First-principles data

HgCd4S4Te [I-4m2, No. 119] by r2SCAN (remark: doubtful) → hole effective mass mh* harmonically averaged over directions 0.597 mₑ
ordered Cd0.8Hg0.2S [R3m, No. 160] by WC → hole effective mass mh* harmonically averaged over directions 0.246 mₑ
YLu5O9 [P31m, No. 157] by r2SCAN+D3(BJ) → hole effective mass mh* harmonically averaged over directions 0.951 mₑ
InLiK2Cl6 [P-3m1, No. 164] by PBEsol → hole effective mass mh* harmonically averaged over directions 1.563 mₑ, C11 28.93 GPa, C12 9.39 GPa, C13 1.44 GPa, C33 28.95 GPa, C44 -3.84 GPa
Al2RuZr [F-43m, No. 216] by PBEsol → hole effective mass mh* harmonically averaged over directions 0.451 mₑ, Hill-averaged shear modulus GH 41.90 GPa, Young's modulus E in the Hill approximation 115.6 GPa, C11 173.0 GPa, C12 152.0 GPa
Ga5P4Sb [Cm] by PBEsol (remark: doubtful) → hole effective mass mh* harmonically averaged over directions 0.173 mₑ
Rb2AsBr5 [I4mm] by PBEsol → hole effective mass mh* harmonically averaged over directions 1.927 mₑ, Hill-averaged shear modulus GH 6.32 GPa, Young's modulus E in the Hill approximation 15.97 GPa, C11 18.64 GPa, C12 6.32 GPa, C13 8.65 GPa
MgB2GeO6 [R-3] by PBEsol → hole effective mass mh* harmonically averaged over directions 1.407 mₑ, Hill-averaged shear modulus GH 100.3 GPa, Young's modulus E in the Hill approximation 249.3 GPa, C11 392.5 GPa, C12 110.4 GPa
ZnRbP [P4/nmm, No. 129] by TASK (remark: doubtful) → hole effective mass mh* harmonically averaged over directions 0.552 mₑ
Cs6OTe2 [P-3m1, No. 164] by TASK (remark: doubtful) → hole effective mass mh* harmonically averaged over directions 6.297 mₑ
TaS2H [R3m, No. 160] by rVV10 → hole effective mass mh* harmonically averaged over directions 0.994 mₑ, Hill-averaged shear modulus GH 34.72 GPa, Young's modulus E in the Hill approximation 87.29 GPa, C11 224.5 GPa, C12 71.13 GPa
Pb2TeBr2 [R-3m, No. 166] by GLLB-SC → hole effective mass mh* harmonically averaged over directions 0.757 mₑ
BeMgGe2As3P [P1, No. 1] by r2SCAN → hole effective mass mh* harmonically averaged over directions 0.236 mₑ, Hill-averaged shear modulus GH 41.38 GPa, Young's modulus E in the Hill approximation 103.7 GPa, maximum phonon frequency at Γ (simulation cell) 501.8 cm⁻¹, ΔH_mix relative to MgBeGe2P4 (I-4) and MgBeGe2As4 (I-4) 2.23 meV per atom, Poisson's ratio (Hill) 0.253
BiYNa2Te3Se [Pm, No. 6] by r2SCAN+D3(BJ)-ATM → hole effective mass mh* harmonically averaged over directions 0.641 mₑ, ΔH_mix relative to Na2YBiSe4 (P2/m) and Na2YBiTe4 (P2/m) 5.374 meV per atom
Sr2As2O2S3 [C2/m] by r2SCAN → hole effective mass mh* harmonically averaged over directions 0.382 mₑ
GaAlO2Cl2 [Pmm2, No. 25] by r2SCAN+D3(BJ) (remark: doubtful) → hole effective mass mh* harmonically averaged over directions 1.954 mₑ
GaB4As4Sb [Imm2, No. 44] by r2SCAN → hole effective mass mh* harmonically averaged over directions 0.217 mₑ
Pt2SnS4Se2 [P3m1, No. 156] by LDA → hole effective mass mh* harmonically averaged over directions 1.253 mₑ
Li4NCl [R-3m, No. 166] by LDA (remark: doubtful) → hole effective mass mh* harmonically averaged over directions 0.965 mₑ
Sr3SSe2 [P-3m1, No. 164] by mTASK → hole effective mass mh* harmonically averaged over directions 0.654 mₑ
Al4P2AsSb [R3m] by r2SCAN → hole effective mass mh* harmonically averaged over directions 0.285 mₑ
K2NaAsBr2Cl4 [I4/mmm] by PBEsol (remark: doubtful: two programs disagree under PBEsol) → hole effective mass mh* harmonically averaged over directions 2.504 mₑ
Pb4Hg2Se2TeS3 [C2] by r2SCAN (remark: doubtful) → hole effective mass mh* harmonically averaged over directions 0.794 mₑ
TlBr2I [P63/mmc, No. 194] by LDA → hole effective mass mh* harmonically averaged over directions 1.575 mₑ, C11 11.81 GPa, C12 12.19 GPa, C13 17.86 GPa, C33 32.28 GPa
GaLiSTe [Cc, No. 9] by TASK (remark: doubtful) → hole effective mass mh* harmonically averaged over directions 0.865 mₑ
AlInO3 [R32, No. 155] by mTASK (remark: doubtful) → hole effective mass mh* harmonically averaged over directions 1.258 mₑ
TlInCl4Br2 [P1] by rVV10 (remark: doubtful) → hole effective mass mh* harmonically averaged over directions 2.461 mₑ
CuLi2RbS2 [I4/mmm, No. 139] by optB88-vdW → hole effective mass mh* harmonically averaged over directions 1.174 mₑ
Al2B4N5As [R3, No. 146] by LDA → hole effective mass mh* harmonically averaged over directions 1.203 mₑ
InRbBr3 [Imm2, No. 44] by PBEsol+D3 (remark: doubtful) → hole effective mass mh* harmonically averaged over directions 1.555 mₑ
CaSn2Te3 [Immm] by LDA (remark: doubtful) → hole effective mass mh* harmonically averaged over directions 0.096 mₑ
Lu2MgO4 [Fd-3m, No. 227] by PBEsol → hole effective mass mh* harmonically averaged over directions 1.094 mₑ, Hill-averaged shear modulus GH 69.14 GPa, Young's modulus E in the Hill approximation 176.8 GPa, C11 210.5 GPa, C12 94.53 GPa